{"compound": "orthorhombic GeSi₃", "space_group": "No. 42", "method": "DFT (PBEsol)", "volume [Å³ per atom]": 21.8}
{"compound": "layered LiRhO₂", "method": "PET-OMat-S (machine-learned potential)", "volume [Å³ per atom]": 9.7}
{"compound": "Sn6TeSe3", "space_group": "Amm2", "method": "r²SCAN+rVV10", "volume [Å³ per atom]": 28.5}
{"compound": "orthorhombic GeSi₄C₅", "space_group": "No. 44", "method": "r2SCAN meta-GGA", "volume [Å³ per atom]": 10.6}
{"compound": "cubic NiPd₃In₄", "space_group": "No. 229", "method": "r2SCAN meta-GGA", "volume [Å³ per atom]": 17.0}
{"compound": "tetragonal Zr₂RuHg", "space_group": "No. 123", "method": "HSE06 hybrid DFT", "volume [Å³ per atom]": 19.3}
{"compound": "trigonal HfSn₂S₅Se", "space_group": "No. 156", "method": "optPBE-vdW", "volume [Å³ per atom]": 24.5}
{"compound": "NiAl2", "space_group": "Cmcm", "method": "r2SCAN meta-GGA", "volume [Å³ per atom]": 13.1}
{"compound": "monoclinic RhInO₄", "space_group": "No. 14", "method": "HSE06 hybrid DFT", "volume [Å³ per atom]": 11.5}
{"compound": "orthorhombic MgGeZn₃O₅", "space_group": "No. 44", "method": "SOGGA", "volume [Å³ per atom]": 12.6}
{"compound": "orthorhombic Li₃Lu₂ScPt₃Pb₃", "space_group": "No. 44", "method": "DFT (PBEsol)", "volume [Å³ per atom]": 18.2}
{"compound": "Y2HfP3", "space_group": "I4/mmm", "method": "PET-OMat-S (machine-learned potential)", "volume [Å³ per atom]": 20.9}